DFT results

barium arsenide (Ba3As2) [P-3m1, no. 164] by DFT-HSE06 -> theoretical band gap 0.66 eV
InAlP2 [P3m1, no. 156], at 4 GPa by PET-OMat-S+D3(BJ) (machine-learned potential) -> volume 21.7 Å³/atom
HgAg2SiS4 [I-42m, no. 121] by DFT-r2SCAN -> elastic constant C33 79.48 GPa, elastic constant C44 18.90 GPa, Poisson's ratio (Hill average) 0.380, longitudinal speed of sound in a polycrystal 4.003 km/s, transverse speed of sound in a polycrystal 1.761 km/s, elastic Debye temperature 210.0 K
MgCd4SeTe4 [R3m, no. 160] by mBJ -> theoretical band gap 1.58 eV